When Cu5Ag2 in I4/mmm, #139 is calculated with r2SCAN, with independent particles, the k (film, λ = 248 nm) is 1.79 and the optical constant n of the film at a wavelength of 248 nm is 1.46.
When TiWRe in Cmcm, #63 is calculated with r2SCAN, with independent particles, the k (film, λ = 248 nm) is 3.78 and the optical constant n of the film at a wavelength of 248 nm is 2.79.
We ran r2SCAN, with independent particles on Sc4Ag3Ga in P4/mmm and found that its k (film, λ = 248 nm) is 1.80 and its optical constant n of the film at a wavelength of 248 nm is 2.09.
We ran r2SCAN, with independent particles on Y2Zn17 in R-3m, #166 and found that its k (film, λ = 248 nm) is 2.93 and its optical constant n of the film at a wavelength of 248 nm is 0.92.
When ScZr2N3 in Immm, #71 is calculated with r2SCAN, with independent particles, the k (film, λ = 248 nm) is 1.10 and the optical constant n of the film at a wavelength of 248 nm is 2.69.
We ran r2SCAN, with independent particles on LuNi2O4 in Fd-3m, #227 and found that its k (film, λ = 248 nm) is 0.82 and its optical constant n of the film at a wavelength of 248 nm is 2.42.